monoclinic HgCd2Te3 in #9, (101)-oriented surface, outermost layer HgCd2Te3, subsurface HgCd2Te3, from the bulk band edges / r2SCAN+rVV10 / ionization energy: 5.4 eV
BaSn(AsO4)2 in C2/m, (100) surface, ending in O over O, from the bulk band edges / HSE / ionization energy: 9.9 eV